Ge3SiO8 [C2], +3% uniaxial strain along [100] | DFT-PBEsol | orientationally averaged effective hole mass (harmonic average): 2.943 m₀
BaSrTiZrO6 [F-43m], -2.4% biaxial strain in the (001) plane | DFT-PBEsol (remark: doubtful) | orientationally averaged effective hole mass (harmonic average): 1.194 m₀
SnTl2Cl6 [Fm-3m], 1 GPa | RPBE | orientationally averaged effective hole mass (harmonic average): 0.973 m₀
Sb2SSeI2 [Pmn21], -1% biaxial strain in the (001) plane | PBE+D3(BJ) | orientationally averaged effective hole mass (harmonic average): 1.016 m₀ | strain energy: 0.906 meV atom⁻¹ | avg. in-plane stress (+ = tension): -0.471 GPa